Calculated properties

Calculations on Na migration by the interstitial mechanism in Ta5N6 (P63/mcm) with r2SCAN meta-GGA yield a Bader charge of Na (at the transition state) of 0.82 e, a magnetic moment of Na (at the transition state) of 0 μB, a relaxation volume (at the transition state) of 13.6 Å³, a shortest Na-N distance (at the transition state) of 2.16 Å and a shortest Na-Ta distance (at the transition state) of 2.74 Å.
With HSE06 hybrid DFT, we obtain for F on N's site next to Mg on Ga's site in wurtzite GaN (P63mc) (charge 0, spin 1/2, about C1 symmetry, nucleus: Mg with 1 F at 1.99 Å and 3 N at 2.01 to 2.02 Å, part of the defect, 3.32 Å from the atom with the most spin) (remark: this charge is never the stable one) a quadrupole coupling eQVzz/h of ²⁵Mg of 15.7 MHz, a field-gradient asymmetry η of 0.18, a net spin on the atom (in its Voronoi cell) of 0.030 electrons, a net s spin on the atom (in its PAW sphere) of 0.001 electrons and a net p spin on the atom (in its PAW sphere) of 0.002 electrons.